Q: What does RPBE//rev-vdW-DF2 give for PtF6 adsorbed on Si-terminated PtSi(011) (axes b < a < c) precovered with 3.8 CH3 per nm² (surface cell area 1.58 nm²) (remark: the same calculation in rev-vdW-DF2 missed its lab check on clean surfaces; an adsorbed state may be short-lived; it may split as it lands)?
A: The adsorption energy E_ads (negative = bound) is -6.04 eV.